First-principles data

HSE06 run on missing oxygen atom with 2 added hydrogen atoms near the interface of o-Hf₀.₅Zr₀.₅O₂(100) on a-Al₂O₃, 0.0 Å into the amorphous Al2O3 from interface 1 (remark: one site in one model; the glass itself may hold the carrier; this method missed its lab check) finished: Fermi energy, from the orthorhombic Hf₀.₅Zr₀.₅O₂ VBM, at which charge states 0 and -2 are equally stable = 5.24 eV